## MnFe3O5(0 0 1) surface (Cmcm, orthorhombic), terminated by MnO over O, from the bulk band edges
HSE06 results
valence band maximum below the vacuum level: 5.1 eV